First-principles data

We ran DFT-PBEsol on lithium vanadium niobium oxide (Li$_{2}$VNbO$_{6}$) (space group R$\bar{3}$, #148) (remark: doubtful) and found that its hole conductivity effective mass (directional harmonic mean) is 0.850 m₀.

When an isolated sheet of TiSSe (on the lattice of SnSSe) is calculated with hybrid DFT (HSE06) (remark: doubtful), the ionization energy is 6.31 eV.

When yttrium lutetium tantalum oxide (YLuTa$_{2}$O$_{8}$) (space group P2, #3) (+3% uniaxial strain along [100]) is calculated with DFT-PBE, the E$_{strain}$ is 7.462 meV atom⁻¹ and the σ (uniaxial, tension positive) is 6.686 GPa.

We ran vdW-DF on ordered Sc$_{0.5}$Ga$_{0.5}$N (space group C2/m, #12) (remark: doubtful: it includes the strain energy of another functional's geometry) and found that its ΔH$_{f}$ is -1.09 eV atom⁻¹.

We ran DFT-PBE on hafnium titanium nitride (HfTi$_{5}$N$_{6}$) (space group P$\bar{3}$1m, #162) (on the lattice of HfMo5N6) and found that its mean NN distance is 2.180 angstrom and its mean distance between the titanium site and the 6 closest atoms is 2.190 angstrom.

When NiCuIn (space group P3m1) is calculated with r2SCAN+rVV10, the density of states within about 0.2 eV of the Fermi energy is 0.489 states/eV per atom and the average Fermi velocity is 5.957 10⁵ m/s.

We ran hybrid DFT (HSE06) on zirconium silicate (space group P2, #3) and found that its computed bandgap energy is 6.39 eV. When ZrSiO4 (phase not stated) is measured, the band gap is 6.5 eV (approximate).

When ruthenium iridium silicide (RuIr$_{3}$Si$_{8}$) (space group C2/m, #12) is calculated with r2SCAN+rVV10, the density of states within about 0.4 eV of the Fermi energy is 0.394 states/eV per atom.

We ran DFT (r2SCAN) on barium manganese phosphide (BaMn$_{2}$P$_{2}$) (space group I4/mmm, #139) (remark: doubtful: it includes the strain energy of another functional's geometry) and found that its ΔH$_{f}$ is -0.80 eV atom⁻¹.

We ran DFT-PBE on ordered Mg$_{0.75}$Zn$_{0.25}$O (space group R3m, #160) and found that its ΔH$_{f}$ is -2.31 eV atom⁻¹.

When HfSe2 (space group P42/nmc) is calculated with PET-OMAD-S (machine-learned potential), the ΔH$_{f}$ is -1.01 eV atom⁻¹.

When HfSi$_{4}$C$_{5}$ (space group I$\bar{4}$, #82) is calculated with DFT-PBEsol, the average volume per atom is 11.3 Å3/atom.